crystal & space group & system & method & remark & result \\
\hline
α-Al$_2$O$_3$ & - & interstitial iron (Fe$_\text{i}$), M$_{tot}$ = 1 μ_B at q = +3, M$_{tot}$ = 0 μ_B at q = +2 & DFT-HSE06 & the spin is unsure; such values missed their lab check & energy released on relaxing charge state +3 from the equilibrium geometry of charge state +2 to its own 1.14 eV; Huang–Rhys factor S for relaxation in charge state +3 from the geometry of charge state +2 13; effective phonon energy ħΩ in charge state +3, along the +3/+2 configuration coordinate 77 meV; energy released on relaxing charge state +2 from the equilibrium geometry of charge state +3 to its own 1.17 eV; Huang–Rhys factor S for relaxation in charge state +2 from the geometry of charge state +3 14; effective phonon energy ħΩ in charge state +2, along the +3/+2 configuration coordinate 78 meV \\
V_O–NH complex near the a-SiO$_2$/a-InGaZnO$_4$ interface (model 2) & - & at a depth of 1.3 Å in amorphous InGaZnO$_4$ from interface 2 & HISS & one site in one model; shallow levels aren't counted; the passivant doesn't stay bonded at the defect; the defect moves or rebonds away from this site; includes a wider rearrangement of the stack; a more oxidized form may be more stable & most stable defect charge state with the Fermi energy at the amorphous InGaZnO$_4$ valence-band edge 6 e \\
MgZn7Se8 & F-43m & B on Zn's site, an ordered alloy, on the 24g site with 4 Se neighbours at a mean 2.46 Å & DD-RSH-CAM & - & d$_{NN}$(B–Se) at q = +1 2.10 Å; B off-site displacement, q = +1 0.01 Å; d$_{NN}$(B–Se) at q = -1 2.06 Å; B off-site displacement, q = -1 1.27 Å \\
HCl-assisted aqueous H$_2$O$_2$ oxidation of Si-H in the Si(SiH$_3$)(OH)$_2$-H model cluster of silicon & - & alternative pathway (not the lowest found), one-step oxidation, +3 explicit H2O, 1 M etchant preassociated & PBE0-D3(BJ)/SMD//B3LYP-D4 & this method missed its lab check & Gibbs free energy of activation ΔG‡ at 25 °C for the greatest climb from the reactants or any previously reached minimum 95.2 kJ/mol \\
Cd single atom on a free-standing 1H-TaS$_2$ monolayer with a single O-for-S substitution in the top S layer & - & - & r²SCAN+rVV10 on rev-vdW-DF2 geometries & not checked against measurements; noisy, as this method makes the sheet falsely magnetic & top-to-bottom penetration barrier (E$_b$) from the as-landed adsorbed state 3.92 eV; penetration barrier from below, relative to the landing site 3.98 eV \\
ordered Hf$_{0.5}$Zr$_{0.5}$O$_2$ & #7 & lanthanum–magnesium defect pair (La$_\text{Hf}$–Mg$_\text{Hf}$), polar orthorhombic phase, Hf and Zr in alternate (001) planes, charge 0, spin 1/2, about C1 symmetry, nucleus: Zr with 7 O at 2.05 to 2.27 Å, 2.09 Å from the atom with the most spin & DD-PBE0 on HSE06 geometries & a lower, rearranged state exists & e²qQ/h (⁹¹Zr) 25.0 MHz; N↑ − N↓ in the atom's Voronoi cell -0.014 electrons \\
bare Al(111) & - & gain peak (mostly the antisymmetric deformation of CH3 bonded to C; the lower in wavenumber of 2 such) in the infrared difference spectrum (after less before, reacting groups only, field normal to the surface, 20 cm-1 line width) of the step Ru(dmbd)(CO)3 → Ru(dmbd)(CO)2* + CO* (dmbd = 2,3-dimethylbutadiene), 1.1 nm² cell & r²SCAN+rVV10 & such values missed their lab check in r2SCAN+rVV10; the product may have lower forms & harmonic vibrational wavenumber ν̃ 1455 cm^-1 \\
isolated Au adatom at the A-type step (square microfacet) of Ir(111) & - & - & transition-state theory on r²SCAN+rVV10 & this method missed its lab check on barriers & jump rate per path over the step edge to the lower terrace at 25 °C 3.1e+10 s⁻¹ \\
aqueous cleavage of the Si-O bond of Si(OSi(OH)3)F2-OSi(OH)3 (a cluster model of SiO2) by H3PO4 & - & 3 additional explicit water molecules, 1 M etchant, associative mechanism & ωB97M-V/C-PCM//B3LYP-D4 & this method missed its lab check & reactant-complex free energy at 25 °C, referenced to the free reactants 7.6 kJ/mol; ΔG of the adduct intermediate with respect to the separate reactants at 25 °C 9.2 kJ/mol \\
single interstitial Fe atom in a-HfO$_2$ & - & q = -1, midgap Fermi level, mean over the most stable site in each supercell & DFT-r2SCAN & not checked against measurements; a learned potential made the glass; charge or spin leaves the guest in some cells; the glass settled further in some cells & solution energy relative to bulk Fe 4.01 eV; incorporation energy relative to an isolated Fe atom -0.61 eV \\
Ni$_3$Si & #221 & nitrogen–vacancy defect pair (N$_\text{i}$–V$_\text{Ni}$) & DFT-r2SCAN & - & defect relaxation volume (216-site supercell) 5.8 Å³; minimum interatomic distance between the defect atom and Ni 1.77 Å; N defect to vacant-site-center distance 1.61 Å; Bader charge of the N defect atom -1.02 e \\
a single Rh adatom at a close-packed step of Nb(110) & - & - & DFT-PBEsol & the same calculation in r2SCAN+rVV10 missed its lab check on metal adatoms & atomic adsorption energy at the ascending step edge, relative to the free atom (negative if bound) -7.490 eV \\
α-cristobalite SiO2(101) with 4.9 single silanols per nm² & - & reaction O-Ta(NMe2)4* + OH → O-Ta(NMe2)3(NMeCH2)* + H2O (hydrogen abstraction by a radical; following O-H* + Ta(NMe2)5 → O-Ta(NMe2)4* + HNMe2; the grafted Ta is bonded to one O of the surface), 1.63 nm² cell & HSE06-D3(BJ)//r²SCAN+rVV10 & not checked against measurements & ΔE from infinitely separated reactants to infinitely separated products -1.39 eV; reaction energy from isolated reactants to adsorbed products (before desorption) -1.61 eV; energy of desorption of the volatile reaction product 0.23 eV \\
amorphous In-Ga-O with In:Ga = 1:2 & - & O atom (bonded to 3 Ga; 3.39 Å from the defect) at interstitial H (charge +1; as a hydroxyl; nearest metals Ga at 2.6 Å, Ga at 2.6 Å, Ga at 2.7 Å, Ga at 3.1 Å and In at 3.3 Å) & DFT-r2SCAN & not checked against measurements; a learned potential made the glass; includes a lasting rearrangement of the glass; without the cell's charged background, about 0.2 eV higher per unit of positive charge; with the core hole its sign may differ & O 1s binding energy shift in the initial-state approximation, relative to the O mean in the pristine film -0.19 eV; initial-state chemical shift of the O 1s XPS binding energy from the same atom's defect-free value 0.08 eV \\
pristine (001) facet of monoclinic-phase HfO$_2$ & - & ordered monolayer of the carboxylic acid C7H5F9O2 (R-COOH → RCOO* + H*, R = 1H,1H,2H,2H-perfluorohexyl, H* on a surface anion), 1-molecule cell, 1.9 molecules/nm² & rev-vdW-DF2 & this kind of calculation missed its lab check; such changes were mostly too negative; the surface may rebuild to a lower form; includes a rearrangement of the surface & work function change upon coating (vacuum level shift, no band bending) -0.25 eV \\
Si(100)-(2×1):H, one H per surface dimer atom & - & reaction Si-H* + Mn(EtCp)2 → Si-Mn(EtCp)* + EtCpH (ligand exchange on a hydrogen-ended surface), 1.18 nm² supercell & rev-vdW-DF2//r²SCAN+rVV10 & not checked against measurements; a higher saddle may lie on the way; a spin crossing wasn't calculated; its electronic state is in doubt; the path was followed in a higher electronic state; the saddle covers only a later part of the step & barrier height referenced to the adsorbed state 1.02 eV; effective energy barrier including the desorption step (largest climb from any state to any later state) 1.84 eV \\
gaseous SbH(iPr)2⁺ & - & doublet, cation of: hydridodiisopropylantimony & ωB97X-D3(BJ) & - & Sb(center)–H(ligand) distance 1.687 Å; Sb(center)–C(ligand) distance 2.139 Å; C–Sb–C valence angle 113 degrees; smallest C–Sb–H bond angle 105 degrees; max. bond angle C-Sb-H 106 degrees \\
homogeneous gas reaction in which Pt(CH$_3$)$_2$ oxidatively adds HF to afford PtH(CH$_3$)$_2$F & - & - & ωB97X-D3(BJ) & - & Hirshfeld charge of Pt in the first reactant 0.17 e; length of the fluorine–hydrogen bond that reacts in the second reactant 0.93 Å; Mayer bond order of the second reactant's reacting fluorine–hydrogen bond 0.97; Hirshfeld charge at the F center of the second reactant -0.22 e \\
saturated AlN(10$\bar{1}$0) with one Al–NH$_2$ bond per topmost Al and one N–H bond per topmost N & - & band of the rock of NH2 bonded to Al (mixed with the wag of NH2 bonded to Al and Hf; the higher in wavenumber of 2 such; 2 modes per cell) at the reacting site before the step N-H* + N-Hf(NH2)3* → (N)2Hf(NH2)2* + NH3 (earlier: HfCl4 binds at N-H and loses Cl as HCl, then NH3 replaces the grafted group's Cl with NH2, releasing HCl (three times)), 0.9 nm² surface cell & r²SCAN+rVV10 & not checked against measurements & infrared intensity I$_⊥$ (per cell, field perpendicular to the surface plane) 2.0 km/mol \\
amorphous In-Zn-O with In:Zn = 2:1 & - & O atom (bonded to 2 In and 2 Zn; 3.06 Å from the defect) at an O vacancy holding one H (charge -1; as H on metal; the missing O was bonded to 2 In and 1 Zn; nearest metals In at 1.4 Å, In at 2.0 Å, Zn at 3.1 Å, Zn at 3.2 Å and In at 3.7 Å) & DFT-r2SCAN & not checked against measurements; a learned potential made the glass; metals trap two of the electrons, and in HSE06 such forms are almost never as stable as charge +1; includes a lasting rearrangement of the glass; without the cell's charged background, about 0.2 eV higher per unit of positive charge; with the core hole its sign may differ & O 1s binding energy shift in the initial-state approximation, relative to the O mean in the pristine film -0.33 eV; initial-state chemical shift of the O 1s XPS binding energy from the same atom's defect-free value -0.18 eV \\
Mg on Ga's site with added H near the interface of Si3N4 on the polar faces of Al0.25Ga0.75N & - & 3.1 Å into the Al0.25Ga0.75N from interface 1, the metal face, (0001), of Al0.25Ga0.75N against Si3N4 & DFT-r2SCAN & one site in one model; its depth differs with its charge; not checked against measurements & E$_b$ (>0 bound) vs. interstitial H at 5.8 Å in Al$_{0.25}$Ga$_{0.75}$N, E$_F$ = E$_{VBM}$(Al$_{0.25}$Ga$_{0.75}$N) 1.52 eV; binding energy (positive if bound) relative to interstitial H 5.8 Å into the Al$_{0.25}$Ga$_{0.75}$N, Fermi level at mid-gap of Al$_{0.25}$Ga$_{0.75}$N 1.52 eV; energy gained by moving H from an interstitial site 5.8 Å into Al$_{0.25}$Ga$_{0.75}$N to the bound site, E$_F$ at the conduction-band edge of Al$_{0.25}$Ga$_{0.75}$N 1.00 eV \\
Cd-doped BaZrO$_3$ perovskite (1 Cd replacing Ba per 8 f.u.) & - & stress-free cell, symmetry Pm & r²SCAN+rVV10 & not checked against measurements & VBM O fraction 0.99; Cd-projected weight of the conduction band edge 0.60; O-projected weight of the conduction band edge 0.28; Zr-projected weight of the conduction band edge 0.10 \\
SiH$_4$ on Si-terminated tetragonal WSi$_2$(112) in the presence of preadsorbed fluorine (16.9 × 10¹⁴ atoms/cm²) & - & supercell area of 1.24 nm² & RPBE//rev-vdW-DF2 & the same calculation in rev-vdW-DF2 missed its lab check on clean surfaces; the surface itself rearranges; the layer has a lower arrangement that the search missed; may include a further rebuilding of the surface & energy of adsorption (negative = exothermic) 0.11 eV; change in adsorption energy relative to the clean surface (positive = weaker binding) 0.01 eV \\
amorphous In-Ga-Zn oxide (In:Ga:Zn = 2:1:3) & - & Zn atom (bonded to 4 O; 3.64 Å from the defect) at an O vacancy (charge 0; the missing O was bonded to 2 In and 2 Zn; nearest metals In at 1.3 Å, Zn at 2.1 Å, In at 2.4 Å, Zn at 3.1 Å and Zn at 3.1 Å) & DFT-r2SCAN & not checked against measurements; a learned potential made the glass; with the core hole its sign may differ & Zn 1s binding energy shift in the initial-state approximation, relative to the Zn mean in the pristine film 0.16 eV; initial-state chemical shift of the Zn 1s XPS binding energy from the same atom's defect-free value 0.24 eV \\
β-Si$_3$N$_4$(0001) bearing 6.0 OH and 6.0 NH per nm², following the adsorption of 0.7 HF per nm² & - & 1.50 nm² supercell & r²SCAN+rVV10 & the starting surface has a lower form & Q$_{Bader}$ (mean) of added F bound to 1 Si -0.88 e; mean F-Si bond length for added fluorine bonded to 1 Si 1.595 Å \\
an adatom of Cr on free-standing monolayer 1T-HfS2 & - & - & rev-vdW-DF2 & not checked against measurements & binding energy of the free neutral atom to the sheet (positive if bound) 2.67 eV \\
amorphous Si$_2$N$_2$O terminated with 1.7 NH$_2$, 3.4 OH and 3.4 NH per nm² & - & surface N atom (bonded to 2 H and 2 Si; donating an H bond to N, donating an H bond to O, donating an H bond to S; 2.1 Å below the adsorbate-free surface's top heavy atom) beside reacted MeSO3H (split into CH3O3S (with no bond to the surface) and H (on N)), surface coverage 0.85 nm⁻² & HSE06 ΔSCF on r²SCAN+rVV10 geometries & its lab check passed, but had no case like this; one small patch, and a learned potential made the glass; the surface is metastable, as it has a lower form; other products may be lower & N 1s BE (vs. E$_{vac}$ of the adsorbate-free surface, one-point calibration to experiment) 404.40 eV; N 1s BE shift from the substrate signal 2.14 eV \\
ZrO$_2$:V,N (antipolar Pbca, V = 12.5% of cations, N = 6.25% of anions) & - & σ = 0, single SQS configuration, Zr$_{28}$V$_4$O$_{60}$N$_4$ & DFT-PBEsol & not checked against measurements; the polar phase is strongly distorted; a more distorted form of the stress-free polar phase is lower & energy relative to the polar o-phase (Pca2_1) 24.9 meV per formula unit \\
formation of W(OH)BrCl$_4$ from WOCl$_4$ and HBr via gas-phase addition & - & - & transition-state theory with Eckart tunneling on r²SCAN-D4//ωB97X-D3(BJ) & not checked against measurements; may be far slower at low pressure & log10 of the bimolecular rate constant in cm³/(molecule·s) at 100 °C (high-pressure limit) -22.8; log10 of the bimolecular rate constant in cm³/(molecule·s) at 200 °C (high-pressure limit) -20.9; log10 of the bimolecular rate constant in cm³/(molecule·s) at 300 °C (high-pressure limit) -19.5; log10 of the bimolecular rate constant in cm³/(molecule·s) at 400 °C (high-pressure limit) -18.6 \\
H-terminated diamond(111), with one H on each top C atom & - & ordered monolayer of the alkene C10H20 (C-H* + R-CH=CH2 → C-CH2CH2R*, R = octyl), 1-molecule cell, 4.56 molecules/nm² & rev-vdW-DF2 & not checked against measurements & SAM formation energy per molecule vs the unfunctionalized surface and gas-phase precursor (negative if exothermic) -0.97 eV; grafting energy per unit area from the vapour onto the ungrafted surface (negative = favourable) -4.4 eV/nm² \\
bilayer of H-WSeTe (Se-W-Te from the bottom) in AbA AbA stacking & - & stacking listed bottom to top, anions in uppercase & rev-vdW-DF2 & not checked against measurements & electrostatic potential jump from the vacuum below to the vacuum above 1268.3 mV \\
Si(OH)$_3$–CH$_3$ + OH⁻(aq) (Si–C cleavage, low-k SiCOH cluster model) & - & 2 additional explicit water molecules, 1 M etchant, associative mechanism & PBE0-D3(BJ)/SMD//B3LYP-D4 & this method missed its lab check; the change with temperature is unreliable; B3LYP-D4 and ωB97M-V disagree, so the saddle may be misplaced & base-10 logarithm of the per-bond Eyring rate in s⁻¹ at 80 °C and an etchant concentration of 1 mol L⁻¹ -5.9 \\